{"formula": "pyrite-type GeN2", "xc": "r²SCAN", "average net Bader charge per Ge atom [e]": 2.14, "average net Bader charge per N atom [e]": -1.07}
{"formula": "V11Ir", "sg": "Immm", "xc": "r²SCAN", "average net Bader charge per V atom [e]": 0.21, "average net Bader charge per Ir atom [e]": -2.29}